Computed values

a-InGaZnO<sub>4</sub> obtained at a quenching rate of 270 K ps⁻¹, In atom (with a share of the trapped electrons; neighbours O at 2.07, 2.19, 2.19, 2.23 and 2.41 Å; nearest metal In at 2.84 Å; 3.82 Å from the defect) at an O vacancy holding one H (charge -1; as H on metal; the missing O was bonded to 2 In and 1 Zn; nearest metals In at 1.9 Å, In at 2.0 Å, In at 2.6 Å, Ga at 3.2 Å and Ga at 3.3 Å) by HSE06 ΔSCF on r2SCAN geometries (remark: not checked against measurements; a learned potential made the glass; metals trap two of the electrons, and in HSE06 such forms are almost never as stable as charge +1; includes a lasting rearrangement of the glass; without the cell's charged background, about 0.2 eV higher per unit of positive charge) -> ΔBE(In 3d) relative to the In mean in the defect-free film -0.60 eV